First-principles data

Within r2SCAN ΔSCF, the Ge–vacancy complex (GeSi–VO) in quartz (silica) (P3_221) (charge 0, atom: Si with 3 O at 1.60 to 1.62 Å and 1 Ge at 2.45 Å, 1.4 Å from the defect) (remark: such values missed their lab check; the frozen core may make Si's shifts 10 to 20% too large) is found to have a core-level Si 2p binding-energy shift (relative to the perfect crystal) of -0.15 eV, an initial-state part of the Si 2p shift (relative to the perfect crystal) of 0.44 eV and a final-state (screening) part of the Si 2p shift (relative to the perfect crystal) of -0.59 eV.

Within ωB97M-V/SMD//B3LYP-D4, the aqueous cleavage of the Si-O bond of Si(OSi(OH)3)2F-OSi(OH)3 (a cluster model of SiO2) by acid hydrolysis with H3O⁺ (1 M etchant, 3 more waters treated explicitly, associative channel) (remark: this method missed its lab check; probably too high, as the hydronium must stay beside the bond) is found to have a gas-phase electronic part of the Gibbs energy barrier at 25 °C of -60.8 kJ/mol, a continuum solvation part of the Gibbs energy barrier at 25 °C of 77.9 kJ/mol, a zero-point part of the Gibbs energy barrier at 25 °C of 12.6 kJ/mol, a thermal enthalpy part of the Gibbs energy barrier at 25 °C of -6.1 kJ/mol and an entropic (-TΔS) part of the Gibbs energy barrier at 25 °C of 69.8 kJ/mol.

Within ωB97X-D3(BJ), the transition state of the gas-phase silylation Mo(CH2CHCH2)Cp(CO)2 + Si2H6 → Mo(SiH3)Cp(CO)2 + SiH3CH2CHCH2 (singlet path) is found to have a magnitude of the imaginary frequency of 363 cm-1 and a total Hirshfeld charge on the first reactant's atoms of 0.03 e.

the C–La pair (neutral atoms, isolated) (lowest electronic state found, head-on collision, vs. center-of-mass energy) was studied in scalar-relativistic LDA (remark: not checked against measurements), where its distance of closest approach (at 1000 eV) equals 0.4374 Å and its distance of closest approach (at 3000 eV) equals 0.2795 Å.

Within HSE06-D3(BJ)//r2SCAN+rVV10 with a ωB97M-V cluster correction, the etch step (*Ge)(*GeCl)(*Si)SiCl + Cl2(g) → (*Ge)(*Si)SiCl2 + *GeCl2 (Cl2 breaking the Si-Ge dimer bond) on Si0.5Ge0.5(100)-(2×1) with its dimer atoms each bearing one Cl (1.22 nm^2 surface supercell) (remark: r2SCAN+rVV10 missed its lab check on barriers; a lower path may exist; one random arrangement of the alloy) is found to have an activation barrier (from the adsorbed state) of 1.86 eV, a transition-state energy (relative to the separated reactants) of 1.68 eV, a reverse barrier of 3.48 eV and an overall barrier (largest rise from any state to a later one) of 1.86 eV.

a ferroelectric o-phase (Pca21) Hf0.5Zr0.5O2 (001) layer between two grounded O-terminated IrO2 (100) contacts (8 cation planes thick, ordered alloy, rutile IrO2 strained to fit the film, abrupt single-domain model, polarization counted from cubic fluorite, polarized from bottom to top, with one O moved from the film's outermost layer into the electrode at the top interface, one per 79 Å², neutral cell) was studied in PBEsol with a finer k-mesh on r2SCAN+rVV10 geometries (remark: not checked against measurements; an electrode reconstructed; an unfinished lab check has two electrodes in the wrong order; the film became distorted at an interface), where its energy to move that O into the electrode equals 5.12 eV.

Ga-doped wurtzite AlN with Ga on 66.7% of cation sites (zero stress, single Ga32Al16N48 SQS, monodomain state) was studied in r2SCAN+rVV10, where its clamped-ion piezoelectric constant e33 equals -0.74 C/m², its internal-strain part of the piezoelectric constant e33 equals 1.71 C/m² and its clamped-ion elastic constant C33 equals 474 GPa.

charge-compensated Y/Sc co-doped polar orthorhombic HfO2 (Pca2_1) with Y on 3.12% and Sc on 3.12% of cation sites and vacancies on 1.56% of O sites (0 GPa, Hf30YScO63 quasirandom supercell, single configuration, single domain, 1-axis on the long axis, 3-axis on the polarization vector as defined from cubic fluorite) was studied in HSE (remark: not checked against measurements), where its piezoelectric constant d33 equals -1.5 pm/V, its piezoelectric constant d31 equals -3.5 pm/V, its piezoelectric constant d32 equals -1.4 pm/V, its piezoelectric constant d15 equals -3.2 pm/V, its piezoelectric constant d24 equals 5.8 pm/V and its piezoelectric constant d33,f of a clamped film (along c) equals -2.85 pm/V.

An O atom (bonded to 1 In and 2 Zn; 2.52 Å from the defect) at interstitial H (charge -1; as H on metal; nearest metals Ga at 1.5 Å, Zn at 2.5 Å, In at 2.5 Å, Ga at 3.0 Å and Zn at 3.4 Å) in non-crystalline In–Ga–Zn oxide with [In]:[Ga]:[Zn] = 1:3:2 was studied in r²SCAN (remark: not checked against measurements; a learned potential made the glass; usually not the lowest form at this charge; without the cell's charged background, about 0.2 eV higher per unit of positive charge; with the core hole its sign may differ), where its initial-state O 1s binding-energy shift (relative to its element's mean in the defect-free film) equals -0.59 eV and its initial-state O 1s binding-energy shift (relative to the same atom without the defect) equals -0.14 eV.

The coherent twin boundary on (111) in Cu3Pt (Pm-3m) was studied in PBEsol on r2SCAN geometries (remark: not checked against measurements), where its fault energy equals 21.5 mJ/m².

Within harmonic transition-state theory on RPBE//rev-vdW-DF2, the reaction Ti(CH3CH(CH3)O)4* + H* → Ti(CH3CH(CH3)O)3* + CH3CH(CH3)OH* on Si-terminated C54-TiSi2(111) (remark: the saddle is only one stage's, and another may be higher; DFT didn't follow the whole path) is found to have a log10 of the forward rate constant in s⁻¹ (200 °C, per site at unit coverages) of -3.2, a log10 of the forward rate constant in s⁻¹ (300 °C, per site at unit coverages) of -0.2, a log10 of the forward rate constant in s⁻¹ (400 °C, per site at unit coverages) of 1.9 and a log10 of the backward rate constant in s⁻¹ (300 °C, per site at unit coverages) of -1.1.

the reaction between H2O and Ge(OH)3(OGe(OH)3) in water yielding two equivalents of Ge(OH)4 (pure water as a continuum only, non-dissociated solutes at 1 mol/L) was studied in r2SCAN-D4/SMD//B3LYP-D4 (remark: checked against only a few measurements), where its Gibbs energy of reaction at 25 °C equals -7.9 kJ/mol.

SiH3F* → SiH3* + F* on Ir(211) was studied in RPBE//rev-vdW-DF2 (remark: the path may rise further; it probably has a faster way to split; only an estimate, as no saddle converged; a reactant or product has no intact minimum; further bonds break past the saddle), where its energy of the transition state relative to the gas-phase reactant equals 0.45 eV.

Within transition-state theory on ωB97M-V//r2SCAN+rVV10, the reaction N-H* + Ru(C6H6)(chd) → N-Ru(chd)(C6H6·H)* (Ru(C6H6)(chd) = (benzene)(1,3-cyclohexadiene)ruthenium) on AlN(0001) with θ(NH2) = 0.75 and θ(NH3) = 0.25 per top-layer Al atom (1.00 nm² periodic slab, gas held at 10 Pa) (remark: r2SCAN+rVV10 missed its lab check on sticking probabilities; a higher saddle may lie on the way; a lower path may exist; the polar slab has an unscreened field; the product can fall back, so it assumes a further step that takes 1 s; with estimated vibrations) is found to have a log10 of the net rate per site in s⁻¹, ignoring competing reactions (150 °C) of -42.8, a log10 of the net rate per site in s⁻¹, ignoring competing reactions (250 °C) of -37.5, a log10 of the net rate per site in s⁻¹, ignoring competing reactions (350 °C) of -33.9 and a log10 of the net rate per site in s⁻¹, ignoring competing reactions (450 °C) of -31.3.

Within HSE06 on r2SCAN geometries, a Ga atom (bonded to 4 O at 1.84 to 1.90 Å) in Ga2O3 in the amorphous phase (quenched structure 3, no defects) (remark: such values missed their lab check; a learned potential made the glass; the sign means little, as η is near 1) is found to have a quadrupole coupling C_Q of ⁷¹Ga of 15.7 MHz.

the gas-phase formation of Pt(CH2CHCH2)(SiH3) and CH3CHCH2 from Pt(CH2CHCH2)2 and SiH4 by silylation was studied in transition-state theory with Eckart tunneling on ωB97M-V//ωB97X-D3(BJ) (remark: not checked against measurements; part of the path wasn't followed, so the barrier may be higher; the pair may be trapped as a complex), where its log10 of the rate constant in cm³ molecule⁻¹ s⁻¹ (100 °C, high-pressure limit) equals -18.0, its log10 of the rate constant in cm³ molecule⁻¹ s⁻¹ (200 °C, high-pressure limit) equals -16.8, its log10 of the rate constant in cm³ molecule⁻¹ s⁻¹ (300 °C, high-pressure limit) equals -15.9 and its log10 of the rate constant in cm³ molecule⁻¹ s⁻¹ (400 °C, high-pressure limit) equals -15.3.

Within r2SCAN-D4//ωB97X-D3(BJ), gaseous Rh(NH3)⁺ (triplet, cation of: amminerhodium) (remark: the singlet is spin-contaminated, so the true gap is probably about twice this) is found to have an electronic energy of the singlet relative to the triplet of 0.39 eV.

Within rev-vdW-DF2//r2SCAN+rVV10, the reaction Al* + 3 HCl(g) + PMe3(g) → Al vacancy holding 3 H + AlCl3(PMe3)(g) at a top Al atom (originally bonded to 3 O) on bare (0001) face of alpha-phase Al2O3 (1.37 nm^2 surface supercell) (remark: not checked against measurements) is found to have an overall reaction energy per atom removed of -2.73 eV.

Within ωB97X-D3(BJ), the reactant complex of the gas-phase protolysis Pt(acac)2 + N2H4 → Pt(NH2NH)(acac) + Hacac (singlet; Hacac: acetylacetone (enol), acac: acetylacetonate) is found to have a Pt-O distance (bond that the reaction breaks) of 1.99 Å, a Pt-O Mayer bond order (bond that the reaction breaks) of 1.19, a H-N distance (bond that the reaction breaks) of 1.02 Å, a H-N Mayer bond order (bond that the reaction breaks) of 0.98, a Pt-N distance (bond that the reaction forms) of 4.18 Å and a Pt-N Mayer bond order (bond that the reaction forms) of 0.00.

CH2N* → HCN* + H* on Co(0001) was studied in harmonic transition-state theory on r2SCAN+rVV10//rev-vdW-DF2 (remark: the same calculation in rev-vdW-DF2 missed its lab check on barriers), where its log10 of the forward rate constant in s⁻¹ (200 °C) equals 5.3, its log10 of the forward rate constant in s⁻¹ (300 °C) equals 6.7, its log10 of the forward rate constant in s⁻¹ (400 °C) equals 7.7 and its log10 of the backward rate constant in s⁻¹ (300 °C, per site at unit coverages) equals 2.3.

Within r2SCAN+rVV10, the reaction O-H* + MoOCl4 → O-MoOCl3* + HCl on amorphous Si2N2O substrate exposing 1.7 NH2, 3.4 OH and 3.4 NH sites per square nanometer (simulation cell cross-section 1.18 nm²) (remark: this method missed its lab check on barriers; its edge-sharing tetrahedra may be unusually reactive; one patch of a glass that a learned potential made; the slab has a lower form) is found to have an activation barrier (from the adsorbed state) of 0.43 eV and a transition-state energy (relative to the separated reactants) of -0.71 eV.

Within ωB97X-D3(BJ), gaseous WSCl2⁺ (doublet, cation of: dichlorosulfidotungsten) is found to have a zero-point energy of 0.121 eV.

The etch step *RhCl2 + *Cl → RhCl3(g) (the Rh is an adatom, and takes Cl from the terrace) on Rh(111) with 4.0 Cl per nm² on its terrace (0.99 nm² cell) was studied in rev-vdW-DF2//r2SCAN+rVV10 (remark: not checked against measurements; its electronic state is in doubt; r2SCAN+rVV10's magnetism here may be an artefact; the open-shell product is less sure), where its reaction energy (to the separated products) equals 4.81 eV, its desorption energy of the gaseous product equals 4.61 eV and its desorption energy of the gaseous product (from its lowest adsorbed form found) equals 4.85 eV.

A Cl atom (bonded to 3 Pt of the surface) of the adsorbed product of the step HfCl4 → HfCl3* + Cl* on bare Pt(111) surface (adsorbed at an areal density of 0.94/nm²) was studied in PBEsol ΔSCF on r2SCAN+rVV10 geometries (remark: its lab check passed, but had no case like this; the program warned about the relaxation's electronic state; the product may have lower forms), where its core-level Cl 2p3/2 binding energy (from the Fermi level, calibrated to one measured line) equals 198.61 eV.